compound & system & functional & remark & result \\
\hline
gaseous GeCl3Br & name: bromotrichlorogermane & B2GP-PLYP-D3(BJ)//ωB97X-D3(BJ) & not checked against measurements & AIE 10.83 eV; EA_vert 0.82 eV; adiabatic electron affinity EA_ad 2.00 eV; anion vertical electron detachment energy (VEDE) 3.45 eV \\
the reaction CH3C* → CH2C* + H* on Si-terminated NiSi2(111) & - & r2SCAN+rVV10//rev-vdW-DF2 & not checked against measurements & surface reaction energy ΔE, each adsorbate in its own cell -0.16 eV \\
gallium zinc oxide (amorphous, 1 Ga per 5 Zn) & O atom (bonded to 4 Zn; 3.24 Å from the defect) at interstitial H (charge -1; as H on metal; nearest metals Zn at 1.6 Å, Zn at 1.7 Å, Zn at 3.2 Å, Zn at 3.2 Å and Zn at 3.2 Å) & r2SCAN meta-GGA & such values missed their lab check; a learned potential made the glass; usually not the lowest form at this charge & ¹⁷O C_Q -2.78 MHz; quadrupolar asymmetry 0.64 \\
gas-phase reaction CF2CCHCCF → CF2CCCCF + H & - & r2SCAN-D4//PBE0-D3(BJ) & - & heat of reaction, ΔH, at 298 K 308.5 kJ/mol \\
polar orthorhombic (Pca21) HfO2 with Mg on 3.12% of the cation sites and compensating vacancies on 1.56% of the O sites & stress-free, one quasi-random Hf31MgO63 cell, uniform polarization reversal with oxygen crossing the cation planes, through Pbcm & r2SCAN+rVV10 & - & volume per cation site at the transition state 32.41 Å³; theoretical band gap Eg (at the transition state) 3.94 eV \\
Si(100)-(2×1) slab fully F-capped at the dimers, one F per dimer atom & etch step F2(g) → F (on a further Si and a further Si) + F (on a further Si), with the surface's Si-Si parted (the first reaction of F2 near the Si-Ge back bond of (*Ge)SiF3; once the site has reacted with 2 F2; Ge in place of two of the site's Si neighbours), 1.18 nm² cell & HSE06-D3(BJ)//r2SCAN+rVV10 & r2SCAN+rVV10 missed its lab check on barriers; another bond may react more easily; the saddle may be that of another motion & activation energy from the adsorbed state 0.11 eV; transition-state energy relative to the separated reactants 0.06 eV; barrier height for the reverse reaction 5.53 eV; overall activation energy, taken as the largest climb from any state to a later one 0.11 eV \\
O vacancy with added NH near the interface of Si4O5N2 on Si(001) & 0.3 Å into the amorphous Si4O5N2 from interface 1 & TASK & one site in one model; shallow levels aren't counted & thermodynamically stable charge state across the entire band gap of Si 0.00 e \\
amorphous SiO2 surface with an OH density of 4.1 nm⁻² & reaction [C4H10O2Si]H* + MoO2Cl2 → [C4H10O2Si]MoO2Cl* + HCl at a full inhibitor layer of butyltrihydroxysilane (bound by Si(nBu)(OH)3 + H* → SiC4H11O2* + H2O; 2.8 per nm²), less one molecule per cell,, 1.45 nm² cell & r2SCAN+rVV10 & an unconfirmed saddle; one patch of a glass that a learned potential made; the slab has a lower form & qB(reacting O, TS) from Bader charge analysis -1.40 e; qB(reacting H, TS) from Bader charge analysis 0.51 e; qB(reacting Mo, TS) from Bader charge analysis 2.62 e; qB(reacting Cl, TS) from Bader charge analysis -0.55 e \\